| formula | symmetry | functional | result |
|---|---|---|---|
| InSn3Te4 | P4/mmm | r²SCAN+rVV10 | Bader partial charge averaged over In sites 0.66 e; Bader partial charge averaged over Sn sites 0.69 e; Bader partial charge averaged over Te sites -0.68 e |
| RbKMnSe2S | C2/m | HSE06 | computed smallest direct gap 1.03 eV |
| BaPdIn2 | Cmcm | r2SCAN | PDOS(EF) of barium 5d orbitals per eV per atom of Ba 0.38; PDOS(EF) of palladium 4d orbitals per eV per atom of Pd 0.17; PDOS(EF) of indium 5s orbitals per eV per atom of In 0.058; PDOS(EF) of indium 5p orbitals per eV per atom of In 0.47 |
| SrMg2Ga4 | Immm | r2SCAN | worst-axis ρ0λ 23.1 ×10⁻¹⁶ Ω m² |
| orthorhombic erbium orthochromite | - | r²SCAN+U | mean Bader basin volume V_Bader of Er 12.1 Å³; mean Bader basin volume V_Bader of Cr 7.4 Å³; mean Bader basin volume V_Bader of O 11.4 Å³ |
| La3PdIn12 | P4/mmm | r2SCAN | spectral width of the hyperbolic regime 0.00 eV; average imaginary part of the interband relative permittivity (800–2500 nm) 58 |
| Mn6O7F5 | C2 | r²SCAN+U | mean Bader basin volume V_Bader of Mn 7.8 Å³; mean Bader basin volume V_Bader of O 12.4 Å³; mean Bader basin volume V_Bader of F 11.9 Å³ |
| Ba8AsN2 | C2/m | r²SCAN+rVV10 | computed band gap 0.0 eV |
| ScIr4ZnGa2 | P4/mmm | r2SCAN | zz component of the Sc electric-field-gradient tensor in its principal axis system -0.23 ×10²¹ V/m²; η of the EFG at Sc 0.00; magnitude of CQ(Sc) 1.24 MHz; highest ν_NQR(Sc) 0.266 MHz; zz component of the Zn electric-field-gradient tensor in its principal axis system 0.07 ×10²¹ V/m²; η of the EFG at Zn 0.00 |
| Ba12PdPt5 | C2/m | r²SCAN+rVV10 | mean Bader basin volume V_Bader of Ba 45.2 Å³; mean Bader basin volume V_Bader of Pd 42.9 Å³; mean Bader basin volume V_Bader of Pt 43.4 Å³ |
| EuPd2In7 | I4/mmm | r2SCAN | worst-axis ρ0λ 25.7 ×10⁻¹⁶ Ω m² |
| C16H12N6O2 | P21/c | r²SCAN+rVV10 | enthalpy of formation 0.0 eV/atom |
| BaZnOTe | P63mc | r²SCAN+rVV10 | mh* (ab plane) 0.49 m0; hole effective mass along [001] 2.2 m0 |
| Ba4Sb2O | P21/m | r²SCAN+rVV10 | computed band gap 1.2 eV |
| CdH4 | P1 | r²SCAN+rVV10 | nearest-neighbour spacing d(H–H) 0.75 angstrom; nearest-neighbour spacing d(Cd–Cd) 2.87 angstrom |
| YZrNi4Ga2 | P-6m2 | r2SCAN | shear elastic modulus 53.0 GPa; modulus of elasticity 140 GPa; Poisson ratio (ν) 0.32; ρ_calc 7.55 g/cm³; incompressibility K 129 GPa; universal anisotropy index A^U 0.12 |